DFT results

When Mg4Nb2S9 (P63/m) is calculated with HSE06, the computed band gap is 2.43 eV. We ran HSE06 on BaIn4As2 (C2/m) and found that its computed band gap is 0.00 eV. When C6H3Cl3 (C2/c) (-1.6% biaxial strain in the (001) plane) is calculated with HSE06+D3, the computed band gap is 4.83 eV. When CaGa2Se2Te2 (No. 66) (+2.4% biaxial strain in the (001) plane) is calculated with r2SCAN+rVV10, the computed band gap is 1.25 eV.